LDA gives Al3MgCa2 (R-3m) a density of states within about 0.4 eV of the Fermi level of 0.544 states/eV per atom.